## Si, C substitutional adjacent to N at an interstitial site (C_Si–Nᵢ), charge 0, spin 1/2, about C1 symmetry, nucleus: Si with 1 N at 1.79 Å and 3 Si at 2.33 to 2.45 Å, 3.05 Å from the atom with the most spin
PBEsol on HSE06 geometries results
remark: the isotropic part lacks core polarization
²⁹Si isotropic hyperfine coupling constant: -56.8 MHz
axial component b of the ²⁹Si hyperfine tensor (A∥ = a + 2b): -1.43 MHz

## β-Si3N4 (space group P63/m), Sb on Si's site, charge 0, spin 1/2, about Cs symmetry, nucleus: Si with 4 N at 1.71 to 1.74 Å, 5.89 Å from the atom with the most spin, mean of 2 alike
HSE results
remark: this charge is never the stable one; the isotropic part lacks core polarization
²⁹Si isotropic hyperfine coupling constant: -7.46 MHz
axial component b of the ²⁹Si hyperfine tensor (A∥ = a + 2b): -0.50 MHz

## 4H-SiC, Fe at an interstitial site (Feᵢ), 4H polytype, charge 0, spin 1, about C3v symmetry, nucleus: Si with 4 C at 1.87 to 1.94 Å and 1 Fe at 2.33 Å, 2.33 Å from the atom with the most spin, mean of 3 alike
r2SCAN on HSE06 geometries results
remark: the isotropic part lacks core polarization
²⁹Si isotropic hyperfine coupling constant: -1.58 MHz
axial component b of the ²⁹Si hyperfine tensor (A∥ = a + 2b): -1.66 MHz